First-principles data

## V_O+H complex in a-InSnO with In:Sn = 1:1, EF − E_CBM = 0, vs. ½O2 and ½H2
DD-PBE0 results
remark: a learned potential made the glass; not checked against measurements
formation energy spread (1σ) over sites at charge +1: 0.44 eV

## O-site F dopant in a-Ga2O3, EF − E_CBM = 0, vs. ½F2 and ½O2
HSE06 results
remark: a learned potential made the glass; not checked against measurements
formation energy spread (1σ) over sites at charge +1: 0.33 eV

## Cl on O's site in amorphous In-Ga-Zn oxide (In:Ga:Zn = 5:1:6), Fermi level at the conduction band minimum, against ½Cl2 and ½O2
HSE06 (relaxed in HSE06) results
remark: a learned potential made the glass; not checked against measurements; the sites that gave a value needn't be typical; some sites trap no further electrons; some of its traps are shallow in r2SCAN, and may ionise in a larger cell
formation energy spread (1σ) over sites at charge -1: 0.41 eV

## an O vacancy holding one H in amorphous Ga-Zn oxide (Ga:Zn = 5:1), Fermi level at the conduction band minimum, against ½O2 and ½H2
r2SCAN results
remark: a learned potential made the glass; not checked against measurements; at some sites another trap is over 1 eV lower
formation energy spread (1σ) over sites at charge -1: 0.43 eV

## an O vacancy in amorphous In-Hf-Zn oxide (In:Hf:Zn = 3:1:2), Fermi level at the conduction band minimum, against ½O2
HSE06 results
remark: a learned potential made the glass; not checked against measurements; some of its traps are shallow in r2SCAN, and may ionise in a larger cell; at some sites another trap is over 1 eV lower
formation energy spread (1σ) over sites at charge 0: 0.73 eV

## an O vacancy in amorphous Sn-Zn oxide (Sn:Zn = 1:2), Fermi level at the conduction band minimum, against ½O2
HISS results
remark: a learned potential made the glass; not checked against measurements; some of its traps are shallow in r2SCAN, and may ionise in a larger cell
formation energy spread (1σ) over sites at charge 0: 0.39 eV

## interstitial H in a non-crystalline In-Sn-Zn mixed oxide (In:Sn:Zn = 3:1:2 by moles of metal), Fermi energy at EC, chemical potential set by ½H2
HISS results
remark: a learned potential made the glass; not checked against measurements; some of its traps are shallow in r2SCAN, and may ionise in a larger cell
formation energy spread (1σ) over sites at charge -1: 0.28 eV

## substitutional F on the O site in amorphous Ga-Zn-O (Ga:Zn = 2:1), EF − E_CBM = 0, vs. ½F2 and ½O2
HISS results
remark: a learned potential made the glass; not checked against measurements
formation energy spread (1σ) over sites at charge +1: 0.43 eV
formation energy spread (1σ) over sites at charge -1: 0.66 eV